crystal & space group & system & method & remark & result \\
\hline
monoclinic Sr₄Mg₃Zn₂ & C2/m & - & PET-OMat-S (machine-learned potential) & - & minimum optical phonon frequency ω_min at the Γ point (imaginary modes negative) 53.78 cm-1 \\
hexagonal Ru₂CoCu(11-20) surface & P-6m2 & 6.5 Å thick & LDA & - & magnetic moment 0.43 Bohr magnetons per atom \\
tetragonal Nb₈Pd & I4/mmm & point defect Vac_Nb[0] (8-fold site), in the palladium-rich limit, using a cell of 27 atoms & HSE06 & doubtful: it includes the strain energy of another functional's geometry & formation energy 3.08 eV \\
RhSi3As2 & P1 & Pt substituting for Rh (site 2 of 2), 1 in 6 & PET-OMat-S (machine-learned potential) & - & energy of substitution -0.04 eV \\
PbBi2TeSe3 & P2/m & - & mBEEF & doubtful: it includes the strain energy of another functional's geometry & PbBi₂Te₄–PbBi₂Se₄ mixing energy (R-3m endmembers as reference) -6.890 meV per atom \\
trigonal Pb₄Sn₂Se₅Te & P3m1 & point defect Na_Pb (site 1 of 4), 1 in every 12 substituted & HSE06 & - & theoretical largest gap near E_F 0.540 eV; theoretical ε(lowest unoccupied) − ε(highest occupied) 0.000 eV \\
rhombohedral Rb₂MnHgCl₆ & R-3 & point defect Vac_Cl[0], simulation box of 30 atoms & r2SCAN+rVV10 & not the ground state & net magnetic moment of the simulation cell (spin only) 14 μ_B; maximum site-projected spin moment 4.456 μ_B \\
CsKNa2Te2 & P-3m1 & - & HSE06 & - & cell length a 5.389 angstrom; length of lattice vector c 9.031 angstrom; D_calc 3.460 g/cm3; nearest-neighbor distance averaged over all atoms 3.345 angstrom; shortest interatomic distance 3.144 angstrom \\
cubic Ti₂Ni & Fd-3m & point defect In_Ti (6-fold site), 1 in every 16 substituted & rMS-RPBEl & doubtful: it includes the strain energy of another functional's geometry & energy of substitution 0.45 eV \\
Sr₂Sn₂Bi & - & slab cut parallel to the (110) plane, ≈9-Å-thick layer with the outermost Sn substituted by In, indices in the ordered crystal's lattice basis & TM & - & DOS within ~0.2 eV of E_F 0.594 states/eV per atom \\
rhombohedral In₃Se₄ & R-3m & nanosheet, 2 layers thick & r2SCAN-L & doubtful & work function 4.99 eV \\
orthorhombic calcium orthostannate (Ca₂SnO₄) & Pbam & (100) surface plane, 11.5 Å thick & r2SCAN+rVV10 & - & surface formation energy 1.93 J m-2 \\